Calculated properties

| Compound | System | Functional | Remark | PE gain (t = 161.8 fs) [eV] |
|---|---|---|---|---|
| rearranged form of bare monoclinic HfO2(001), then modified (added HCl: 11.4 per nm²) | recoil ejection of H2O from the surface, kick along the outward normal to the group H2O as a whole, which has 1 O-Hf bond to the surface and whose O lies 2.31 Å below the highest atom, 1.06 nm² cell at 0 K, one trajectory after a recoil of 1.796 eV | r²SCAN molecular dynamics | may be off, as the trajectory didn't conserve energy well | 1.37 |